Simulation summary

compound  case  functional  remark  result
SiH4 on hydroxylated wurtzite ZnO(0001) (5.6 bridging OH/nm²)  molecularly adsorbed at 0.92 per nm²  r2SCAN+rVV10  the slab has an unscreened polarization field; at best metastable, as a reacted form is lower in r2SCAN+rVV10; a bond of the surface opens  shortest bond from adsorbate H to surface Zn 1.70 Å; shortest bond from adsorbate Si to surface O 1.69 Å; largest change in Si-H bond length on adsorption 0.242 Å
SiH4 adsorbed on bare zinc-blende ZnS(110)  coverage 0.82 per nm², intact  r2SCAN+rVV10  -  shortest bond from adsorbate H to surface Zn 2.01 Å; largest change in Si-H bond length on adsorption 0.025 Å